DFT results

According to PBEsol, monoclinic Ir1 Sn1 Te4 (C2/m) (ε_[001] = +4.5%, uniaxial) has an electronic DOS in a window of about ±0.2 eV centered on the Fermi energy of 0.438 states/eV per atom, a strain energy of 13.57 meV per atom and a σ_uniaxial (tensile > 0) of 3.450 GPa.
At the AM05 level, BaCu2O4 (I41/a) shows a V/N of 13 Å³/atom.
According to PBEsol, gamma′-tetrairon nitride (Pm-3m) (remark: doubtful: the result may have an error that comes from the set-up or the analysis) has a highest Γ-point phonon frequency of the simulation cell of 703.4 cm^-1.
At the OFR2 level, Ba2CuO3 (Immm) (+1.5% biaxial strain in the (001) plane, other dimensions held) shows a calculated electronic band gap of 0.0 eV.